Calculated properties

- D019 WCo₃ (space group P6₃/mmc, No. 194), under biaxial strain of +1.5% in the (101̄0) plane: PBEsol+DMFT largest lasting moment of a d shell in the paramagnet 0.255 μB, largest instantaneous moment of a d shell 1.474 μB, mass enhancement of the quasiparticles 1.547
- Mn₄Co₃Ni (space group P4/mmm, No. 123): PBEsol+DMFT largest lasting moment of a d shell in the paramagnet 3.465 μB, largest instantaneous moment of a d shell 3.638 μB